First-principles data

SevenNet-l3i5 (machine-learned potential) run on InNiSb [F-43m, no. 216] finished: ΔEf = -0.2 eV atom⁻¹
DFT-PBEsol run on FeNiTi4 [P4/mmm, no. 123] finished: ΔEf = -0.3 eV atom⁻¹
DFT-PBEsol run on As3Ga3InP [R3m, no. 160] finished: ΔEf = -0.3 eV atom⁻¹
PET-OMat-S (machine-learned potential) run on Be2Cd3SSe4 [Imm2] finished: ΔEf = -0.6 eV atom⁻¹
DFT-HSE06 run on Mo8Ta2W [C2/m, no. 12] (remark: doubtful: it includes the strain energy of another functional's geometry) finished: ΔEf = -0.1 eV atom⁻¹
r²SCAN+D3(BJ) run on AgO2Rb [C2/c, no. 15] finished: ΔEf = -0.7 eV atom⁻¹
PET-MAD-S 1.6 (machine-learned potential) run on As2In3P [Imm2, no. 44] finished: ΔEf = -0.4 eV atom⁻¹
DFT-HSE06 run on BiIn2S4 [Imma, no. 74] (remark: doubtful: it includes the strain energy of another functional's geometry) finished: ΔEf = -0.4 eV atom⁻¹
DFT-PBEsol run on CdZn2HgSTe3 [Amm2] finished: ΔEf = -0.4 eV atom⁻¹
vdW-DF2 run on Sr2Ba3CaN2Sb2 [Fmmm] finished: ΔEf = -1.0 eV atom⁻¹
OFR2 run on Bi2Se2Te [Immm, no. 71] (remark: doubtful: it includes the strain energy of another functional's geometry) finished: ΔEf = -0.3 eV atom⁻¹ [observed: Bi2Se2Te (R-3m): formation enthalpy = -128 kJ/mol, or -0.265 eV/atom]
DFT (LDA) run on ZrPd2O6 [P-31m] (remark: doubtful: it includes the strain energy of another functional's geometry) finished: ΔEf = -1.7 eV atom⁻¹
DFT-r2SCAN run on AuCuRb2Te2 [C2/m, no. 12] finished: ΔEf = -0.7 eV atom⁻¹
DFT-r2SCAN run on Ti4VIr3 [I4/mmm] finished: ΔEf = -0.8 eV atom⁻¹
DFT-r2SCAN run on Au2RhSc3 [P4/mmm, no. 123] finished: ΔEf = -0.9 eV atom⁻¹
DFT-HSE06 run on B4MoV2 [Immm, no. 71] (remark: doubtful: it includes the strain energy of another functional's geometry) finished: ΔEf = -0.8 eV atom⁻¹
BEEF-vdW run on GeNi2Zn2 [P-3m1, no. 164] (remark: doubtful: it includes the strain energy of another functional's geometry) finished: ΔEf = -0.2 eV atom⁻¹
PET-OMat-S (machine-learned potential) run on Al2Co10NbPt2W [Imm2, no. 44] finished: ΔEf = -0.2 eV atom⁻¹
DFT-PBEsol run on Mn2NPY [Cmcm, no. 63] (remark: doubtful: it relaxed to a cell whose proportions differ from the given one's by over 8%) finished: ΔEf = -1.1 eV atom⁻¹
MS-B86bl run on LaO4V [P4/nbm, no. 125] (remark: doubtful: it includes the strain energy of another functional's geometry) finished: ΔEf = -2.9 eV atom⁻¹
DFT-PBEsol run on Mn2Ta3W [P4/mmm, no. 123] finished: ΔEf = -0.2 eV atom⁻¹
PET-OMat-S (machine-learned potential) run on GaLaNi2 [P6_3/mmc, no. 194] finished: ΔEf = -0.5 eV atom⁻¹
DFT (LDA) run on wurtzite AlAs [P63mc] finished: ΔEf = -0.5 eV atom⁻¹ [observed: AlAs (zincblende, F-43m): formation enthalpy = -116.3 kJ/mol (300 K)]
BEEF-vdW run on Sc2Te3 [Immm, no. 71] (remark: doubtful: it includes the strain energy of another functional's geometry) finished: ΔEf = -1.2 eV atom⁻¹